Computed values

Compound	Case	Method	Remark	Result
silicon monovacancy near the interface of Si3N4 with the (111) face of silicon	7.0 Å deep on the Si side of interface 1, 4 Si bonds at the site	HSE06 hybrid DFT	one site in one model; one charge is only metastable; this method missed its lab check	unrelaxed charge transition level (+2 → +1, initial-state geometry) with respect to the valence band top of Si 0.09 eV; energy gained by relaxing the defect in charge state +1 from the geometry of charge state +2 0.19 eV; unrelaxed charge transition level (+1 → +2, initial-state geometry) with respect to the valence band top of Si -0.43 eV; energy gained by relaxing the defect in charge state +2 from the geometry of charge state +1 0.33 eV; total mass-weighted displacement, +2/+1 5.7 amu^½ Å
silicon monovacancy near the interface of SiO2 with the (111) face of silicon	3.8 Å deep on the Si side of interface 2, 4 Si bonds at the site	HSE06 hybrid DFT	one site in one model; one charge is only metastable; a nearby site is lower; a lower state of another sort isn't counted; includes a wider rearrangement of the stack; the defect moves or rebonds away from this site; this method missed its lab check; includes rebonding	unrelaxed charge transition level (+1 → 0, initial-state geometry) with respect to the valence band top of Si 0.21 eV; energy gained by relaxing the defect in charge state 0 from the geometry of charge state +1 0.55 eV; total mass-weighted displacement, +1/0 12.9 amu^½ Å